r2SCAN+rVV10 run on (2×1)-reconstructed Ge(100) carrying one I on every dimer atom, etch step (*Ge)2(*GeI)GeI + Br(g) → (*Ge)2GeIBr + *GeI• (Br• breaking the Ge-Ge dimer bond), 1.28 nm² cell (remark: not checked against measurements; other bonds change too; without the halogen atom's spin-orbit coupling) finished: energy of reaction at the most stable site found, referenced to the separated reactants = -0.89 eV